Calculated properties

Q: What does r2SCAN molecular dynamics give for one impact of a neutral 5 eV H atom on bare Si(100) p(2x2) slab with tilted dimers (incident along the normal, on a line that passes 1.79 Å from Si at the top and 0.84 Å from Si 1.4 Å below the top, slab at 0 K) (remark: one trajectory, not a mean)?
A: The minimum projectile–H separation during the impact is 1.43 Å and the minimum projectile–Si separation during the impact is 1.02 Å.